DFT results

AlBi2Ga (No. 156) by optB88-vdW (remark: doubtful) => density of states within about 0.2 eV of the Fermi level 0.041 states/eV per atom
CoNiSi4 (No. 141), (110)-oriented surface, 3.8 Å film by DFT-LDA => density of states within about 0.2 eV of the Fermi level 0.508 states/eV per atom